First-principles data

r2SCAN+rVV10 gives Ag₂HgSnSeS₃ (Cm) a rise of the highest Raman-active line for 1% of linear compression of 14.5 cm⁻¹.
r2SCAN+rVV10 predicts that the (120) surface of Ag<sub>2</sub>ZnBr<sub>2</sub>Cl<sub>2</sub> (C2, monoclinic) has a surface energy of 0.3 J/m2.
HSE06 gives Ba₃CeSe₇ (Imm2, #44) a calculated least direct gap of 1.84 eV.
r²SCAN predicts that the (001) surface of Pb<sub>3</sub>TiO<sub>5</sub> (P2<sub>1</sub>, monoclinic) has a surface energy of 0.4 J/m2.
r²SCAN gives the (100) surface of ScHf3N4 (Cmmm) a surface energy of 1.6 J/m2.
evGW0 predicts that chalcopyrite ZnGeP2 (I-42d) has a calculated band gap of 2.1 eV. In the lab, it shows a band gap of 2.2 eV.
r2SCAN with the gap of VASP's r2SCAN, with independent particles predicts that cubic SrTiO<sub>3</sub> (Pm-3m, cubic) (gap: own) has a highest principal long-wave refractive index of 2.37 and an energy of the single oscillator that stands for its dispersion of 5.6 eV.
r2SCAN+rVV10 gives Te4O9 (R-3) a net magnetic moment of 0.0 μB/atom.